Calculations on the first intermediate in the aqueous cleavage of the Mo-N bond of MoO2(OH)-NHMoO2OH (a cluster model of the oxidised surface of a nitride of Mo) by H2O2 (keeping its O-O bond) (3 further explicit waters, etchant at 1 mol/L, a path on which the metal first binds the new group; at this point: with the bond whole and a new group other than water on the metal) with B3LYP-D4/C-PCM yield a Mo(central)–N(leaving) bond length of 2.202 Å.